DFT results

With DFT-r2SCAN, we obtain for lanthanum magnesium nitride (LaMg2N2) [P-3m1, #164] a contrast of the reflectance between polarisations at 633 nm of 6 points, a mean ε2 of the transitions between bands from 800 to 2500 nm of 0.6, a mean absorption of a small sphere in water from 700 to 1350 nm of 20.6 μm² per μm³ and a mean absorption of a small sphere in water from 400 to 700 nm of 12.8 μm² per μm³.
With DFT-r2SCAN, we obtain for calcium yttrium hafnium nitride (CaYHf2N4) [Imma, #74] a contrast of the reflectance between polarisations at 633 nm of 2 points, a mean ε2 of the transitions between bands from 800 to 2500 nm of 0.8, a mean absorption of a small sphere in water from 700 to 1350 nm of 35.4 μm² per μm³ and a mean absorption of a small sphere in water from 400 to 700 nm of 4.3 μm² per μm³.
Calculations on rock-salt ScSe [Fm-3m, #225] with DFT-r2SCAN yield a contrast of the reflectance between polarisations at 633 nm of 0 points, a mean ε2 of the transitions between bands from 800 to 2500 nm of 2.6, a mean absorption of a small sphere in water from 700 to 1350 nm of 9.7 μm² per μm³ and a mean absorption of a small sphere in water from 400 to 700 nm of 39.3 μm² per μm³.
Calculations on barium strontium bismuth fluoride (Ba6SrBi3F8) [P4/mmm, #123] with r2SCAN+rVV10 yield a contrast of the reflectance between polarisations at 633 nm of 56 points, a mean ε2 of the transitions between bands from 800 to 2500 nm of 0.0, a mean absorption of a small sphere in water from 700 to 1350 nm of 37.5 μm² per μm³ and a mean absorption of a small sphere in water from 400 to 700 nm of 3.2 μm² per μm³.
Calculations on indium oxide (In3O4) [Fd-3m, #227] with DFT-r2SCAN yield a contrast of the reflectance between polarisations at 633 nm of 0 points, a mean ε2 of the transitions between bands from 800 to 2500 nm of 2.0, a mean absorption of a small sphere in water from 700 to 1350 nm of 31.1 μm² per μm³ and a mean absorption of a small sphere in water from 400 to 700 nm of 12.4 μm² per μm³.
Calculations on Ge7 Li17 Mg5 Pd7 Te4 [R3m, #160] (wavelength: 633, thickness: 10) with r2SCAN+rVV10 yield a contrast of the reflectance between polarisations at 633 nm of 35 points and a redness a* less yellowness b* of 51.
Calculations on potassium barium tantalum oxide (KBa3Ta4O12) [Im-3m, #229] with DFT-r2SCAN yield a contrast of the reflectance between polarisations at 633 nm of 0 points, a mean ε2 of the transitions between bands from 800 to 2500 nm of 0.5, a mean absorption of a small sphere in water from 700 to 1350 nm of 53.9 μm² per μm³ and a mean absorption of a small sphere in water from 400 to 700 nm of 6.2 μm² per μm³.
Calculations on magnesium zirconium aluminum carbide (MgZr6Al3C8) [Pm, #6] (wavelength: 633, thickness: 10) with DFT-r2SCAN yield a contrast of the reflectance between polarisations at 633 nm of 30 points.